{"compound": "Tl(HF)2(AsF6)", "space_group": "C2/m", "method": "r²SCAN", "mean atomic volume [A^3/atom]": 15}
{"compound": "RbLiTl2Cl8", "space_group": "R32", "method": "r2SCAN+rVV10", "mean atomic volume [A^3/atom]": 28}
{"compound": "Au3GaSb", "space_group": "P2_1/m", "method": "r²SCAN", "mean atomic volume [A^3/atom]": 23}
{"compound": "Y3Ga5TiO14", "space_group": "P321", "method": "r²SCAN", "mean atomic volume [A^3/atom]": 12}